Computed values

Calculations on a Ga atom (neighbours O at 1.84, 1.87 and 1.89 Å; H at 1.52 Å; nearest metal Zn at 2.97 Å; 1.52 Å from the defect) at an O vacancy holding one H (charge -1; as H on metal; the missing O was bonded to 1 In, 1 Ga and 2 Zn; nearest metals Ga at 1.2 Å, Ga at 1.7 Å, Ga at 2.8 Å, Zn at 3.0 Å and In at 3.3 Å) in a-InGaZnO4 (cooling rate 3 K/ps) with LAK ΔSCF on r2SCAN geometries (remark: not checked against measurements; a learned potential made the glass; it may ionize in a larger cell; metals trap two of the electrons, and in HSE06 such forms are almost never as stable as charge +1; without the cell's charged background, about 0.2 eV higher per unit of positive charge) yield a ΔBE(Ga 2p) relative to the Ga mean in the defect-free film of 0.00 eV.
Calculations on Ge–Ge bond oxidation in GeH(GeH3)F-GeH3 (a germanium cluster model) by H2O2 in aqueous solution (3 further explicit waters, etchant at 1 mol/L, multistep oxidation) with LC-ωPBE-D3(BJ)/SMD//B3LYP-D4 (remark: this method missed its lab check; in ωB97M-V/SMD it lies below a neighboring minimum, so is no barrier from that side) yield a first transition-state Gibbs energy referenced to infinitely separated reactants (germanium–oxygen bond formation and 2 hydrogen transfers, 25 °C) of 66.8 kJ/mol.
With RPBE on rescaled rev-vdW-DF2 geometries, we obtain for Zn in place of one Ti atom 1.8 Å below the Si-terminated C54-TiSi2(111) surface (axes a < b < c, Zn relaxes off the site) (remark: the same calculation in rev-vdW-DF2 missed its lab check on pure metals; the clean surface is partly reconstructed) a substitutional energy of Zn at the Ti site (μ_Zn and μ_Ti from the pure solids) of 2.38 eV and a segregation energy E_seg with respect to the same type of site at a depth of 4.7 Å (negative if this site is favoured) of -0.92 eV.
With HSE06-D3(BJ), we obtain for the band of the twist of NH2 bonded to Hf and Si (the higher in wavenumber of 2 such; one mode per cell) at the reacting site after the step N-H* + HfCl4 → N-HfCl3* + HCl on α-cristobalite SiO2(101) with 4.9 NH2 per nm² (1.6 nm² cell) (remark: not checked against measurements; one of several forms of this termination; the product may have lower forms) a per-cell infrared absorption intensity for light polarized normal to the surface of 8.2 km/mol.